DFT results

## cinnabar CdTe (space group P3121), Bi substituting for Te, 1 in 12
HSE06 results
remark: doubtful: it includes the strain energy of another functional's geometry
substitution energy: 2.08 eV

## LiTl4F5 (space group I4/m), Cl substituting for F (2-fold site), 1 in 15
AM05 results
remark: doubtful: it includes the strain energy of another functional's geometry
substitution energy: 2.58 eV

## Mo6VTi (space group No. 123), W_V, 1/4 substitution
r2SCAN+SOC results
substitution energy: 0.19 eV

## TlKCl2 (space group No. 160), Eu_K, 1/7 substitution
r2SCAN results
substitution energy: -0.57 eV

## CrMg2SrN4 (space group No. 31), S_N (site 1 of 3), 1/16 substitution
r2SCAN results
substitution energy: -0.61 eV

## Y5ScSb6 (space group C2/m), Ge substituting for Sb (site 2 of 2), 1 in 18
HSE06 results
substitution energy: 1.30 eV

## Ga5Pd2Sr (space group No. 71), Ba_Sr, 1/4 substitution
r2SCAN+SOC results
remark: doubtful: it includes the strain energy of another functional's geometry
substitution energy: 0.00 eV

## YLi2CsBr6 (space group No. 1), Cd_Li (site 2 of 2), 1/6 substitution
SOGGA results
remark: doubtful: it includes the strain energy of another functional's geometry
substitution energy: 3.04 eV

## pyrite-type PdN2 (space group No. 205), F_N, 1/32 substitution
HSE06 results
remark: doubtful: it includes the strain energy of another functional's geometry
substitution energy: -0.07 eV

## VRh (space group P4/mmm), Co substituting for Rh, 1 in 16
PET-OMat-S (machine-learned potential) results
substitution energy: 0.55 eV

## Rh3P2 (space group C222), Bi substituting for P, 1 in 12
PBEsol results
remark: doubtful: it relaxed to a cell whose proportions differ from the given one's by over 8%
substitution energy: 1.72 eV

## MoW2TaP4 (space group No. 156), S_P (next to 3 Mo and 3 W), 1/16 substitution
PBEsol results
substitution energy: 0.68 eV